At the r2SCAN+SOC level, VFe2Rh3 [Cmmm] shows a magnetic anisotropy constant of 0.062 MJ/m³ and a magnetic anisotropy energy of 0.010 meV per magnetic atom.

According to r2SCAN+U, SmVO3 [P21/c] has a distance to the next valence band of its spin of 0.01 eV.

According to r2SCAN+U+rVV10, Fr2CoCl6 [Fm-3m] has a formation energy of -1.35 eV per atom.

At the HSE06+SOC level, InP0.6875Sb0.3125/CdSe on GaSb(110) shows a calculated first layer's gap of 0.545 eV.

According to r2SCAN meta-GGA, Hf5BN4 [I4/m] has a width of hyperbolic range of 0.00 eV.

At the r2SCAN meta-GGA level, Ba4TiRu3O12 [R-3m] shows a Curie Weiss temperature of -276 K.

According to r2SCAN meta-GGA, the 197Au Mössbauer spectrum of NiCu8Au2 [C2/m] has a quadrupole splitting (Au) of -0.21 mm/s, a field gradient Vzz (Au) of -1.96 ×10²¹ V/m² and a field gradient's asymmetry (Au) of 0.31.

According to r2SCAN meta-GGA, VCu2 [P6/mmm] (remark: The state that began with all its spins parallel has lost its moments, and lies 60 meV per spin above this order in r2SCAN, which is far less than parallel spins do in the model. So its spins don't follow the model, and none of these values can be relied on) has a Neel temperature of 588 K, a fastest magnon speed of 300 km/s and a slowest magnon speed of 84 km/s.

According to r2SCAN with HSE06 band edges, a vanadium antisite on the La site in tetragonal lanthanum vanadate (in the growth that favours it most) has a formation energy with Fermi level in mid gap of 2.00 eV.

At the r2SCAN+SOC level, Hf2Fe3Ir [P63/mmc] shows an orbital moments (spins along a, Hf) of -0.015 μB.

At the r2SCAN meta-GGA level, La2Pd3AuGe4 [P-4m2] shows a quadrupole coupling size (Au) of 63.8 MHz and a highest NQR line (Au) of 31.9 MHz.

At the r2SCAN meta-GGA level, Y8CuGa2 [C2/m] shows a formation energy of -0.27 eV per atom.